compound	system	functional	remark	result
amorphous ZnSnO3	reaction Sn-O + H2 → Sn-H + H-O of one molecule with one Sn-O bond, at one 1.96 Å bond picked for a low transition state, with the attacked Sn bonded to 5 O, and the leaving O to 2 Zn and 1 Sn at angles of 104° and 124° to the bond, before the molecule comes	r²SCAN+rVV10	a learned potential made the glass	Bader effective charge of the Sn being attacked 2.47 e; Bader effective charge of the departing O atom -1.24 e
a-SnO2	reaction Sn-O + H2 → Sn-H + H-O of one molecule with one Sn-O bond, at the saddle point for one 2.05 Å bond chosen for a low-lying saddle, Sn under attack bound to 5 O, departing O bound to 3 Sn at 102° and 131° from the bond	r²SCAN+rVV10	a learned potential made the glass; other bonds change too; reducing the cations instead may be far more favourable; the H passes by way of another atom; the attacked bond doesn't fully break	Bader effective charge of the Sn being attacked 2.48 e; Bader effective charge of the departing O atom -1.27 e; Bader charge of the molecule's attacking hydrogen -0.24 e; net Bader charge on the transferring H 0.29 e